Mo3As2P in R32; MS0; density of states within about 0.4 eV of the Fermi energy 0.406 states/eV per atom; E_mix (ref. MoP and MoAs, both P-6m2) 14.64 meV/atom
Au3Ag2 in I4/mmm; rMS-RPBEl; density of states within about 0.4 eV of the Fermi energy 0.247 states/eV per atom
Ag2SnBiTe4 in No. 10; DFT-HSE06; density of states within about 0.4 eV of the Fermi energy 0.215 states/eV per atom
Na2CoSe2 in No. 72, neutral cobalt antisite on the sodium site, 30-atom simulation cell; DFT-r2SCAN (remark: not the ground state); density of states within about 0.4 eV of the Fermi energy 0.206 states/eV per atom; spin polarisation near the Fermi level -50.46 %; total spin moment m_s of the cell 20 μB; largest local magnetic moment (spin contribution) 2.312 μB
Pt2NiCu9 in No. 65; DFT-PBEsol; density of states within about 0.4 eV of the Fermi energy 0.602 states/eV per atom
Ru3NiAl4 in No. 139; DFT-HSE06 (remark: doubtful); density of states within about 0.4 eV of the Fermi energy 0.298 states/eV per atom
TiCo4Al5 in P4/mmm, Pd substituting for Co (site 2 of 2), 1 in 16; mBEEF; density of states within about 0.4 eV of the Fermi energy 0.498 states/eV per atom
Y4Ru3Rh in No. 123; DFT-HSE06; density of states within about 0.4 eV of the Fermi energy 0.468 states/eV per atom
Sc4ZrRh5 in No. 123, hafnium-for-zirconium substitution, 1/4 substitution; DFT-PBEsol; density of states within about 0.4 eV of the Fermi energy 0.567 states/eV per atom
Sc3GeS2 in No. 164; r2SCAN+D3(BJ)-ATM; density of states within about 0.4 eV of the Fermi energy 0.388 states/eV per atom
Y5Nb2O12 in No. 12; DFT-PBEsol; density of states within about 0.4 eV of the Fermi energy 0.076 states/eV per atom
Ta6Co7 μ phase, zinc-for-cobalt substitution (6-fold site), 1/28 substitution; r2SCAN+rVV10; density of states within about 0.4 eV of the Fermi energy 1.043 states/eV per atom
NpS (neptunium monosulfide) in No. 221; DFT (LDA); density of states within about 0.4 eV of the Fermi energy 2.451 states/eV per atom; spin polarisation near the Fermi level 79.20 %; largest local magnetic moment (spin contribution) 3.728 μB [experiment: NpS (NaCl type, Fm-3m): ordered moment = 0.9 μB (for Np)]
Fe6Ga2Al in No. 12, neutral aluminum antisite on the gallium site, 27-atom simulation cell; DFT-PBEsol; density of states within about 0.4 eV of the Fermi energy 0.702 states/eV per atom; spin polarisation near the Fermi level -25.57 %; total spin moment m_s of the cell 39.27 μB; largest local magnetic moment (spin contribution) 2.300 μB
La4Te7 in Cmm2, neutral Te vacancy (5-fold site), 33-atom cell; DFT-HSE06; density of states within about 0.4 eV of the Fermi energy 0.230 states/eV per atom
Rh4CuAl3 in No. 47, nickel-for-copper substitution, 1/4 substitution; DFT-r2SCAN; density of states within about 0.4 eV of the Fermi energy 0.428 states/eV per atom
Ta3NbW5 in Imm2; DFT-HSE06; density of states within about 0.4 eV of the Fermi energy 0.573 states/eV per atom; E_mix (ref. Nb4W5 and Ta4W5, both I4/mmm) 0.166 meV/atom
Y3Rh2AgIn3 in No. 157, neutral yttrium antisite on the rhodium site, 27-atom simulation cell; DFT-r2SCAN; density of states within about 0.4 eV of the Fermi energy 0.564 states/eV per atom
SrMgAlSn2 in No. 119, neutral interstitial tin, 45-atom simulation cell; mTASK; density of states within about 0.4 eV of the Fermi energy 0.250 states/eV per atom
VPtGa in No. 63; DFT-PBEsol; density of states within about 0.4 eV of the Fermi energy 0.877 states/eV per atom; largest local magnetic moment (spin contribution) 1.253 μB
Ba3YFe2O9 in No. 164, neutral barium vacancy (site 2 of 2), 30-atom simulation cell; DFT-r2SCAN; density of states within about 0.4 eV of the Fermi energy 0.197 states/eV per atom; spin polarisation near the Fermi level -11.04 %; total spin moment m_s of the cell 12.14 μB; largest local magnetic moment (spin contribution) 2.527 μB
ScCoNiGa in F-43m; r2SCAN+rVV10; density of states within about 0.4 eV of the Fermi energy 0.330 states/eV per atom; spin polarisation near the Fermi level 51.50 %; largest local magnetic moment (spin contribution) 1.200 μB
Ti4RuNi3 in P4/mmm, Co substituting for Ni (site 2 of 3), 1 in 12; AM05; density of states within about 0.4 eV of the Fermi energy 1.214 states/eV per atom; spin polarisation near the Fermi level 0.60 %; total spin moment m_s of the cell 0.582 μB; largest local magnetic moment (spin contribution) 0.529 μB
La2TiIr3Si4 in No. 115, neutral silicon vacancy (site 3 of 3), 30-atom simulation cell; HISS; density of states within about 0.4 eV of the Fermi energy 0.516 states/eV per atom